Computed values

Compound & Symmetry & Theory & Result & measured \\
\hline
N3S3Cl3 & R3m & r2SCAN+D4 & theoretical density 2.08 g/cm3; decomposition energy (negative if stable) 398 meV atom⁻¹ & N3S3Cl3 (phase not stated): density = 2.09 g/cm³ \\
NiSi₃ (nickel silicide) & #160 & PBEsol & calculated electronic band gap 0.00 eV & - \\
CaPbBr4 & P21212 & optB86b-vdW & volume 34.2 A^3/atom & - \\
B20 RhGe & - & r2SCAN & net spin moment 0.00 μ_B/atom & - \\
BaVO₃F & #62 & r2SCAN & volume 16.9 A^3/atom & - \\
InSbO4 & Cmmm & r2SCAN & theoretical density 6.76 g/cm3; decomposition energy (negative if stable) 24 meV atom⁻¹; E_coh per atom 4.42 eV/atom & InSbO4 (monoclinic): density = 6.89 g/cm³ \\
Ca₂Pt₃Si₅ (calcium platinum silicide) & #72 & r2SCAN & net spin moment 0.00 μ_B/atom & - \\
TlCrS₂ (thallium chromium sulfide) & #166 & r2SCAN+rVV10 & E_f -0.84 eV/atom & - \\
Na5SbS4Br2 & Amm2 & PBEsol & E_f -1.01 eV/atom & - \\
Ba₂H₃Cl & #164 & the Bethe-Salpeter equation (on r2SCAN's bands) & BSE-calculated electron–hole binding energy of the lowest-lying spin-singlet exciton 0.339 eV; energy of the first bright exciton relative to the lowest singlet exciton 0.000 meV; singlet–triplet energy gap ΔEST 40.4 meV & - \\
Y₂PtN₂ (yttrium platinum nitride) & #139 & r2SCAN+D4 & volume 14.9 A^3/atom & - \\
HoBiTe₃ (holmium bismuth telluride) & #161 & r2SCAN & volume 36.7 A^3/atom & - \\
RbLaS₂ (rubidium lanthanum sulfide) & #166 & r2SCAN & theoretical density 3.88 g/cm3; decomposition energy (negative if stable) -156 meV atom⁻¹; E_coh per atom 4.83 eV/atom & - \\
CdICl & P3m1 & r2SCAN+rVV10 & ω_max(Γ) without LO-TO splitting 189 cm⁻¹; dominant Raman peak position (120–400 cm⁻¹ window) 139 cm⁻¹; absolute Raman efficiency of the dominant line in the 120–400 cm⁻¹ window 400.8 10⁻⁹ per cm and steradian; total Raman scattering efficiency in the 120–400 cm⁻¹ range (excluding LO modes) 672.5 10⁻⁹ per cm and steradian; integrated intensity of the strongest Raman peak between 120 and 400 cm⁻¹ relative to the whole spectrum 48 % & - \\
LiNbAs & Pnma & r2SCAN & E_f -0.61 eV/atom & - \\
ZrSeCl₃ & #13 & HSE06 & calculated electronic band gap 2.34 eV & - \\
Sc₂ZrReC₄ (scandium zirconium rhenium carbide) & #71 & r2SCAN+rVV10 & E_f -0.54 eV/atom & - \\
SrGeCl4 & Pmn21 & r2SCAN+rVV10 & theoretical density 3.41 g/cm3; decomposition energy (negative if stable) 35 meV atom⁻¹; E_coh per atom 3.79 eV/atom & - \\
Ti2SnO5 & Pmmn & r2SCAN & volume 12.8 A^3/atom & - \\
CuTeS & P213 & r2SCAN & net spin moment 0.00 μ_B/atom & - \\
LuAl₃C₃ (lutetium aluminum carbide) & #194 & r2SCAN+rVV10 & theoretical density 5.75 g/cm3; decomposition energy (negative if stable) -87 meV atom⁻¹; E_coh per atom 6.05 eV/atom & - \\
BeAs₂ (beryllium arsenide) & #20 & HSE06, on the structure from r2SCAN, of the electrons alone, at long wavelengths & optical birefringence from the HSE06 hybrid functional 0.222; HSE06 refractive index 2.967 & - \\
BaCaNH & #186 & r2SCAN+rVV10 & theoretical density 4.23 g/cm3; decomposition energy (negative if stable) 34 meV atom⁻¹; E_coh per atom 3.72 eV/atom & - \\
Li₄PdPt intermetallic & #191 & optB86b-vdW & net spin moment 0.00 μ_B/atom & - \\